Simulation summary

Task: estimate the PET-OMat-S+D3(BJ) (machine-learned potential) result for a neutral vacancy on the C sublattice (VC) (next to 3 Si and 1 Ti) in TiSiC2 in P3m1 (pure-element reservoirs, 36-atom supercell).
Answer: E_form 1.70 eV

Q: What does DFT (PBEsol) give for a neutral vacancy on the Cr sublattice (VCr) in TaMo2CrN4 in P3m1 (pure-element reservoirs, 32-atom supercell) (remark: doubtful: the cells may be in different spin or electronic states, so their differences needn't come from the stated change)?
A: The E_form is 0.76 eV.

Task: estimate the DFT-LDA result for a neutral W-on-Nb antisite in NbWSe4 in Pmmn (24-atom cell, from the pure elements) (remark: doubtful: it includes the strain energy of another functional's geometry).
Answer: E_form 1.04 eV

Q: What does WC give for a neutral vacancy on the S sublattice (VS) in CuGaSSe in Cc (+0.75% biaxial strain in the (001) plane ({001} in the parent tetragonal cell), 32-atom supercell, referenced to the pure elements) (remark: doubtful: it includes the strain energy of another functional's geometry)?
A: The E_form is 2.84 eV.